DFT results

DFT-r2SCAN gives tetragonal NbPt8 in I4/mmm a density of states at the Fermi level with spin-orbit coupling of 0.87 per eV per atom and a cohesive energy including spin-orbit coupling of 5.67 eV atom⁻¹. DFT-r2SCAN gives orthorhombic Au3La3Zn8 in Immm a bare plasma frequency ω_pl of 3.69 eV, an RMS Fermi velocity of 4.47 ×10⁵ m/s, a resistivity–mean free path product (ρλ) of 17.6 ×10⁻¹⁶ Ω m², a minimum plasma frequency of 2.85 eV, a maximum Drude plasma frequency of 4.54 eV and a figure of merit ρλ along the optimal transport axis of 11.8 ×10⁻¹⁶ Ω m². DFT-r2SCAN gives monoclinic Ca8CuZn2 in Cm a nearest-neighbour Ca–Zn distance of 3.02 angstrom and a nearest-neighbour Ca–Cu distance of 3.04 angstrom. r2SCAN+rVV10 predicts that triclinic Bi2N2Se3 in P-1 has an effective hole mass 23° away from the [1−1−1] direction of 0.68 m_0, a hole eff. mass (25° from bc-plane normal) of 1.2 m_0 and an effective hole mass 16° away from the [1−11] direction of 2.2 m_0. DFT-r2SCAN gives orthorhombic Bi3CuS6Sr in Pmc21 an energy separation between the two highest valence bands of 0.00 eV. r2SCAN+rVV10 gives trigonal BiLiSnTe3 in P3m1 an effective mass of electrons of 0.24 m_0. DFT-r2SCAN gives orthorhombic Cu2S4TaTl in Ama2 a m*_h,a of 0.68 m_0, a hole effective mass along the b axis of 6.8 m_0 and a hole effective mass along the c axis of 6.8 m_0. r2SCAN+rVV10 shifted to the HSE06 gap gives orthorhombic KB5O6(OH)4·2H2O in Aea2 a refractive index at 589 nm for light polarized along a of 1.50, a refractive index n_b at 589 nm of 1.46 and a refractive index n_c at 589 nm of 1.45. Experimentally, it has a refractive index of 1.436 (santite, at 589 nm, single value given for orthorhombic crystal). DFT-r2SCAN gives LiNd6O4(BO3)3F2 in C2/c an effective mass of electrons of 1.70 m_0. DFT-r2SCAN predicts that orthorhombic FePd6Pt5 in Immm has a saturation magnetisation μ_0M_s of 0.44 T and a spin polarisation at the Fermi level of -29 %. DFT-r2SCAN predicts that tetragonal Ag3AlBa2Zn4 in P-4m2 has a bare plasma frequency ω_pl of 3.96 eV, an RMS Fermi velocity of 5.04 ×10⁵ m/s, a resistivity–mean free path product (ρλ) of 18.0 ×10⁻¹⁶ Ω m², a minimum plasma frequency of 3.12 eV, a maximum Drude plasma frequency of 4.31 eV and a figure of merit ρλ along the optimal transport axis of 15.0 ×10⁻¹⁶ Ω m². r2SCAN shifted to the HSE06 gap gives orthorhombic niobium oxide phosphate in Pna21 a refractive index n (λ → ∞) of 1.89, an ion-clamped dielectric constant of 3.58, an optical constant n at 589 nm of 1.95, a static electronic birefringence of 0.063, a double refraction for 589 nm light of 0.076 and an Abbe number of 19. r2SCAN shifted to the HSE06 gap predicts that monoclinic Ag2F6Zn in P21/c has a 589 nm refractive index for polarization 53° off the c-axis of 1.67, a refractive index n_b at 589 nm of 2.00 and a refractive index at 589 nm in a direction 25° from the a axis of 2.31. DFT-r2SCAN predicts that tetragonal MoRhW in I4mm has a resistivity × MFP, worst axis of 13.1 ×10⁻¹⁶ Ω m². DFT-r2SCAN predicts that monoclinic CuLa2O6Pt in P21/m has a magnitude of the Cu spin magnetic moment with spin-orbit coupling of 0.52 Bohr magnetons. DFT-r2SCAN predicts that cubic CoSe2 in Pa-3 has a DOS at the Fermi level of 0.26 per eV per atom.